Simulation summary

[HISS] Y4GaAsS2 (space group P2/m), neutral Ga-on-S antisite (site 1 of 2), 32-atom cell: DOS within ~0.4 eV of EF = 0.291 states/eV per atom
[HISS+SOC] TaW2Mo (space group F-43m), (110) surface, 4.5 Å film (remark: doubtful): DOS within ~0.2 eV of EF = 0.576 states/eV per atom
[HSE06] Al2BNAsP (space group Cm): mean nearest-neighbour distance of As = 2.120 angstrom
[r²SCAN+D3(BJ)-ATM] Pd₅HgAs (space group P4/mmm): DOS within ~0.4 eV of EF = 0.392 states/eV per atom
[r²SCAN] Mo₃Ni₂N (space group P4₁32), carbon on the nitrogen site, 1 in 4 (remark: doubtful: the average over energy may be far from the value at the Fermi level itself, and can even change the other way): DOS within ~0.4 eV of EF = 0.664 states/eV per atom
[r²SCAN] Fe₃Pt₄Ni₂ (100) (space group C2/m), 15.7 Å film: mean nearest-neighbour (NN) spacing = 2.553 angstrom, film thickness measured between the outermost atomic centers = 14.36 angstrom, minimum nearest-neighbour distance = 2.429 angstrom
[r²SCAN] NiVO₄ (space group Imma): cell parameter a = 5.696 angstrom, lattice constant b = 6.103 angstrom, cell parameter along the c axis = 6.742 angstrom
[LDA] W2TiMoTe8 (space group P1), neutral Te vacancy (site 3 of 4), 24-atom cell, from the pure elements (remark: doubtful: it includes the strain energy of another functional's geometry): ΔEf = 3.47 eV
[r²SCAN] LaAu5 (space group P6/mmm), Ba substituting for La, 1 in 6: ΔE_sub = 0.12 eV
[HSE06] RuIr₂NiAl₄ (110) (space group P4mm), 10.5 Å film: work function = 4.94 eV
[PBEsol] Ti₂InN, (11-20)-oriented film, about 9 Å thick (on the ordered crystal's own axes), with Ga for the outermost In: mean nearest-neighbour (NN) spacing = 2.222 angstrom, out-of-plane distance between the outermost atoms = 7.430 angstrom, substituent–host NN distance in the slab = 2.858 angstrom
[MACE-MPA-0 (machine-learned potential)] Co₅Cu (space group P-6m2): formation energy = 0.04 eV/atom